* α-alumina, lanthanum–oxygen complex (La<sub>Al</sub>–O<sub>i</sub>), charge +2, spin 1, about C1 symmetry, nucleus: La with 11 O at 2.11 to 3.06 Å, part of the defect, 4.18 Å from the atom with the most spin: r²SCAN on HSE06 geometries (remark: the isotropic part lacks core polarization) ¹³⁹La isotropic hyperfine coupling constant 10.9 MHz, lanthanum-139 axial hyperfine parameter b (with A∥ = a + 2b) 21.2 MHz
* hexagonal La2O3 (space group P-3m1), Al on La's site next to N on O's site, charge 0, spin 1/2, on the O site with 6 La at a mean 2.73 Å, about Cs symmetry, nucleus: La with 6 O at 2.39 to 2.74 Å and 1 N at 2.43 Å, 2.43 Å from the atom with the most spin: HSE06 (remark: this charge is never the stable one; the isotropic part lacks core polarization) ¹³⁹La isotropic hyperfine coupling constant 264 MHz, lanthanum-139 axial hyperfine parameter b (with A∥ = a + 2b) 61.4 MHz
* baddeleyite-type hafnium oxide, carbon–lanthanum complex (C<sub>O</sub>–La<sub>Hf</sub>), charge 0, spin 1/2, on the O site with 4 Hf at a mean 2.20 Å, about C1 symmetry, nucleus: La with 6 O at 2.24 to 2.45 Å and 1 C at 2.56 Å, part of the defect, 2.56 Å from the atom with the most spin: DD-PBE0 on HSE06 geometries (remark: the isotropic part lacks core polarization) ¹³⁹La isotropic hyperfine coupling constant 4.46 MHz, lanthanum-139 axial hyperfine parameter b (with A∥ = a + 2b) 18.8 MHz